When the recoil ejection of Br from the surface of hydroxylated α-Al2O3(0001), with 15.3 bridging OH per nm², then modified (OH replaced by Br: 0.7 per nm²) (5.596 eV Br recoil perpendicular to and away from the surface, outermost site, 1 Br–Al surface bond, cell area 1.37 nm², 0 K, one run) is calculated with r2SCAN molecular dynamics, the maximum force opposing ejection of the Br atom is 0.93 eV/Å, the height of the Br atom above its initial position when the force peaks is 1.53 angstrom, the emission angle with respect to the normal at the moment the bromine escapes the surface is 2 °, the lateral kinetic energy of the Br atom as it clears the surface is 0.00 eV, the slab KE as Br clears the surface is 0.12 eV and the maximum slab-atom displacement d_max as the Br clears the surface is 0.39 angstrom.